Relaxed structures from a DFT study of the reaction O-H* + O-VO(OiPr)2* → (O)2VO(OiPr)* + iPrOH (later ligand exchange; following O-H* + VO(OiPr)3 → O-VO(OiPr)2* + iPrOH; the grafted V is bonded to one O of the surface) on amorphous SiO2 with 4.1 OH per nm²

They can include metastable forms and reference structures, such as a clean host or a free molecule. Learned potentials proposed many of the starting structures, and made any amorphous part.

A slab (C3H17O62Si29V), relaxed in r2SCAN+rVV10 with the first 34 atoms held:
112
Lattice="12.0481 0 0 -0.1842 12.0409 0 0 0 27.5" pbc="T T F"
H 6.495 8.504 6
H 1.397 2.37 6.221
H 5.891 4.253 6.189
H 11.44 11.547 6.236
O 0.269 11.59 6.618
O 0.771 2.226 6.933
O 8.161 3.645 7.092
H 10.634 4.226 7.212
Si 6.606 3.958 7.436
Si 6.571 8.685 7.449
Si 0.771 0.764 7.654
O 7.192 10.182 7.744
H 2.94 4.14 7.884
Si 9.444 3.98 8.027
O 5.941 2.668 8.148
O 7.549 7.546 8.092
O 5.076 8.57 8.086
O 2.237 0.405 8.21
O 6.488 5.182 8.481
O 9.145 0.083 8.704
O 11.695 0.874 8.784
O 9.067 5.368 8.81
O 3.884 10.753 8.875
O 9.703 2.679 8.951
Si 7.654 6.183 8.968
Si 7.948 10.878 9
Si 3.326 0.06 9.346
Si 10.2 1.178 9.301
Si 4.285 9.267 9.312
O 8.806 9.659 9.647
O 2.968 8.441 9.835
O 6.863 11.426 10.101
O 5.329 9.28 10.562
O 2.308 11.819 10.685
Si 3.012 4.298 9.329
O 3.014 5.895 9.455
O 4.47 1.164 9.658
Si 5.361 2.516 9.665
O 4.381 3.747 9.987
O 1.803 3.604 10.157
O 7.326 6.417 10.538
Si 2.852 7.02 10.571
O 6.529 2.619 10.796
O 10.343 1.096 10.902
Si 9.199 9.475 11.216
O 1.41 6.788 11.277
O 11.727 3.277 11.546
O 10.678 10.012 11.508
O 4.137 7.026 11.574
Si 1.295 3.318 11.672
O 9.001 7.962 11.719
Si 7.105 11.489 11.703
O 9.034 3.185 11.761
Si 10.445 2.369 11.909
Si 4.962 8.399 11.911
Si 7.603 2.439 11.997
Si 7.659 7.079 11.968
Si 2.013 0.29 12.141
O 7.95 0.863 12.053
O 8.18 10.363 12.104
O 1.955 1.924 12.213
O 0.332 11.805 12.377
O 6.407 7.987 12.496
O 1.683 4.58 12.649
Si 1.178 6.131 12.748
O 5.862 11.298 12.718
O 3.964 9.255 12.844
Si 11.42 10.6 12.819
O 7.95 6.036 13.169
O 11.709 6.166 13.342
O 2.774 11.629 13.263
O 10.697 1.846 13.404
O 0.228 9.342 13.363
O 7.106 2.783 13.499
O 1.958 7.193 13.713
O 10.355 11.252 13.883
Si 3.375 10.281 13.951
Si 1.172 8.479 14.365
Si 5.96 11.256 14.368
Si 10.287 0.719 14.488
H 8.021 10.377 14.467
Si 8.268 6.428 14.723
O 9.708 7.204 14.739
O 8.74 1.031 14.85
Si 7.338 1.873 14.848
Si 11.214 6.637 14.834
O 6.222 0.715 14.919
O 2.286 9.515 14.883
O 7.148 10.256 14.86
O 4.583 10.66 14.935
H 7.039 8.261 15.217
O 7.129 7.317 15.414
O 0.147 7.797 15.423
O 8.479 5.058 15.597
O 11.218 0.835 15.8
O 11.238 5.344 15.825
H 7.334 3.739 15.994
O 7.134 2.802 16.14
H 11.057 1.635 16.32
V 9.846 4.751 16.752
O 10.067 3.098 17.268
H 9.479 0.552 17.89
O 9.641 5.622 18.045
H 8.076 1.603 18.174
H 11.827 1.418 18.439
C 9.06 1.32 18.543
C 9.978 2.522 18.607
C 11.382 2.192 19.068
H -0.03 3.077 19.051
H 9.545 3.3 19.243
H 8.957 0.899 19.544
H 11.346 1.814 20.09

A slab (C3H17O62Si29V), relaxed in r2SCAN+rVV10 with the first 34 atoms held:
112
Lattice="12.0481 0 0 -0.1842 12.0409 0 0 0 27.5" pbc="T T F"
H 6.495 8.504 6
H 1.397 2.37 6.221
H 5.891 4.253 6.189
H 11.44 11.547 6.236
O 0.269 11.59 6.618
O 0.771 2.226 6.933
O 8.161 3.645 7.092
H 10.634 4.226 7.212
Si 6.606 3.958 7.436
Si 6.571 8.685 7.449
Si 0.771 0.764 7.654
O 7.192 10.182 7.744
H 2.94 4.14 7.884
Si 9.444 3.98 8.027
O 5.941 2.668 8.148
O 7.549 7.546 8.092
O 5.076 8.57 8.086
O 2.237 0.405 8.21
O 6.488 5.182 8.481
O 9.145 0.083 8.704
O 11.695 0.874 8.784
O 9.067 5.368 8.81
O 3.884 10.753 8.875
O 9.703 2.679 8.951
Si 7.654 6.183 8.968
Si 7.948 10.878 9
Si 3.326 0.06 9.346
Si 10.2 1.178 9.301
Si 4.285 9.267 9.312
O 8.806 9.659 9.647
O 2.968 8.441 9.835
O 6.863 11.426 10.101
O 5.329 9.28 10.562
O 2.308 11.819 10.685
Si 3.012 4.299 9.33
O 3.013 5.895 9.456
O 4.47 1.164 9.658
Si 5.361 2.516 9.665
O 4.381 3.748 9.987
O 1.803 3.603 10.157
O 7.325 6.417 10.538
Si 2.852 7.02 10.572
O 6.528 2.62 10.797
O 10.341 1.095 10.902
Si 9.199 9.475 11.216
O 1.409 6.789 11.279
O 11.727 3.275 11.543
O 10.679 10.011 11.507
O 4.137 7.027 11.575
Si 1.295 3.318 11.671
O 9.001 7.962 11.719
Si 7.105 11.489 11.703
O 9.034 3.185 11.759
Si 10.445 2.369 11.907
Si 4.961 8.4 11.911
Si 7.604 2.439 11.998
Si 7.659 7.079 11.968
Si 2.013 0.291 12.141
O 7.949 0.863 12.054
O 8.181 10.363 12.104
O 1.956 1.925 12.213
O 0.331 11.807 12.373
O 6.407 7.988 12.496
O 1.68 4.58 12.649
Si 1.177 6.132 12.75
O 5.862 11.297 12.718
O 3.964 9.256 12.845
Si 11.422 10.6 12.817
O 7.949 6.036 13.168
O 11.708 6.169 13.344
O 2.772 11.629 13.263
O 10.698 1.844 13.401
O 0.235 9.344 13.357
O 7.11 2.784 13.501
O 1.958 7.191 13.717
O 10.359 11.25 13.884
Si 3.374 10.282 13.952
Si 1.174 8.481 14.364
Si 5.961 11.255 14.368
Si 10.291 0.718 14.487
H 8.02 10.373 14.469
Si 8.267 6.429 14.723
O 9.704 7.208 14.739
Si 7.342 1.871 14.849
Si 11.212 6.642 14.835
O 6.226 0.715 14.918
O 8.744 1.028 14.851
O 2.288 9.514 14.884
O 7.146 10.252 14.859
O 4.583 10.662 14.936
H 7.036 8.261 15.216
O 7.126 7.317 15.413
O 0.144 7.805 15.421
O 8.479 5.06 15.599
O 11.223 0.837 15.798
O 11.238 5.353 15.83
H 7.334 3.738 15.995
O 7.14 2.8 16.142
H 11.062 1.639 16.316
V 9.845 4.758 16.756
O 10.073 3.106 17.27
H 9.492 0.559 17.894
O 9.635 5.627 18.049
H 8.09 1.608 18.185
H 11.841 1.424 18.429
C 9.076 1.326 18.55
C 9.993 2.529 18.609
H -0.01 3.084 19.035
C 11.401 2.199 19.06
H 9.564 3.306 19.249
H 8.978 0.904 19.551
H 11.374 1.824 20.084
